rhombohedral MoS2, substitutional N impurity at the S site, Wyckoff 3a site, 3-fold coordinated by Mo, mean neighbour distance 2.40 Å by r²SCAN+rVV10 => number of unpaired spins in charge state 0 1, number of unpaired spins in charge state -1 0.0, local magnetic moment on the N atom in charge state 0, within its PAW sphere 0.21 μB
sinoite (Si2ON2), substitutional Cl impurity at the N site by DFT (r2SCAN) => number of unpaired spins in charge state +2 0.0, number of unpaired spins in charge state 0 0.0, number of unpaired spins in charge state -1 1, number of unpaired spins in charge state -2 0.0, local magnetic moment on the Cl atom in charge state -1, within its PAW sphere 0.04 μB
ordered Ge0.25Si0.75 (space group P-4m2), interstitial P atom, chemically ordered alloy by DFT (r2SCAN) (remark: the spin is unsure; a lower state may be missing) => number of unpaired spins in charge state +1 0.0, number of unpaired spins in charge state 0 1, number of unpaired spins in charge state -1 0.0, local magnetic moment on the P atom in charge state 0, within its PAW sphere 0.10 μB
B1 MgO, interstitial Zn atom by DFT (r2SCAN) (remark: the spin is unsure; a lower state may be missing) => number of unpaired spins in charge state +2 0.0, number of unpaired spins in charge state +1 1, number of unpaired spins in charge state 0 0.0, local magnetic moment on the Zn atom in charge state +1, within its PAW sphere 0.29 μB